{"compound": "zircon-type ZrSiO4", "system": "Pt substituting for Si", "method": "DFT-HSE06", "shortest Pt–O bond length, q = -4 [Å]": 1.95, "off-centre displacement of the Pt atom at charge -4 [Å]": 0.90}
{"compound": "hafnium zirconium oxide (HfZrO4)", "space_group": "P21, monoclinic", "system": "Pt substituting for Zr, ordered alloy", "method": "DFT-r2SCAN", "shortest Pt–O bond length, q = +3 [Å]": 1.93, "off-centre displacement of the Pt atom at charge +3 [Å]": 0.34, "shortest Pt–O bond length, q = -2 [Å]": 1.98, "off-centre displacement of the Pt atom at charge -2 [Å]": 0.87, "shortest Pt–O bond length, q = -4 [Å]": 2.03, "off-centre displacement of the Pt atom at charge -4 [Å]": 1.25}